At the r²SCAN level, cubic Fe3Zn(100) surface (space group Fm-3m) shows a surface energy per unit area of 2.10 J/m².
According to r²SCAN, orthorhombic Ca3Sc4O8(113) surface (space group Cmcm) has a surface energy per unit area of 1.15 J/m².
According to r²SCAN, the (311) surface of Pd2AgAu2 (space group Cmmm) has a surface energy per unit area of 1.29 J/m².
According to r²SCAN, the (20-21) surface of YSiAsO6 (space group P312) has a surface energy per unit area of 1.40 J/m².
At the r2SCAN+U level, orthorhombic NiMnO3(121) surface (space group Pnma) (remark: perhaps lowered by a distortion) shows a surface energy per unit area of 1.27 J/m².
At the r2SCAN+U level, monoclinic FePt2SbO8(100) surface (space group P2) shows a surface energy per unit area of 1.95 J/m².
At the r²SCAN level, D019 Co3Pt(20-21) surface shows a surface energy per unit area of 2.33 J/m².
At the r²SCAN level, orthorhombic CaMgSi(100) surface (space group Pnma) shows a surface energy per unit area of 0.91 J/m².
At the r²SCAN level, rhombohedral ZnSi2Se(01-12) surface (space group R3m) (remark: may be polar) shows a surface energy per unit area of 1.00 J/m².
According to r2SCAN+U, cubic V2SiO4(111) surface (space group Fd-3m) has a surface energy per unit area of 2.08 J/m².
According to r²SCAN, monoclinic Zn3Ga3N5(001) surface (space group P2/m) has a surface energy per unit area of 0.51 J/m².
According to r2SCAN+rVV10, monoclinic InAl4As5(101) surface (space group P2_1) has a surface energy per unit area of 0.85 J/m².